First-principles data

compound & system & theory & remark & energy of mixing from Bi2Se3 and Sb2Se3 as such sheets [meV/atom] \\
\hline
BiSb5Se9 & two-dimensional (2D) nanosheet & optB88-vdW & doubtful: the cell and its end members may not have kept one structure & -0.614 \\